RuF5 + HI → RuF4I + HF protolysis transition state in the gas phase, 2S+1 = 4 by ωB97X-D3(BJ) → breaking Ru–F bond length 1.96 Å, breaking-bond Ru-F MBO 0.59, breaking H–I bond length 1.74 Å, breaking-bond H-I MBO 0.69, r(Ru–I) for the bond being formed 2.73 Å, BO_Mayer(Ru–I) of the forming bond 0.77
the reactant complex of the gas-phase protolysis RuF5 + HBr → RuBrF4 + HF, quartet by ωB97X-D3(BJ) → interatomic distance R(Ru-F) for the bond cleaved during the reaction 1.84 Å, MBO(Ru–F) for the bond broken during the reaction 0.83, interatomic distance R(H-Br) for the bond cleaved during the reaction 1.43 Å, MBO(H–Br) for the bond broken during the reaction 0.94, d(Ru–Br) for the bond formed by the reaction 2.64 Å, Mayer bond order of the Ru–Br bond formed in the reaction 0.53
product complex of the gas-phase protolysis RuOF4 + (CH3)3CNH2 → RuO((CH3)3CNH)F3 + HF, singlet state by ωB97X-D3(BJ) → interatomic distance R(Ru-F) for the bond cleaved during the reaction 3.77 Å, MBO(Ru–F) for the bond broken during the reaction 0.00, interatomic distance R(H-N) for the bond cleaved during the reaction 2.76 Å, MBO(H–N) for the bond broken during the reaction 0.00, d(Ru–N) for the bond formed by the reaction 1.80 Å, Mayer bond order of the Ru–N bond formed in the reaction 1.29